Computed values

DFT-HSE06 predicts that GaLaZn (Ima2) (on the lattice of LaZnAl) has an electronic density of states near the Fermi level (within about 0.2 eV) of 0.330 states/eV per atom.
DFT-HSE06 gives Fe<sub>2</sub>H<sub>2</sub>OS<sub>2</sub>Sr<sub>2</sub> (I4/mmm) a total magnetic moment per atom of 0.89 Bohr magnetons per atom.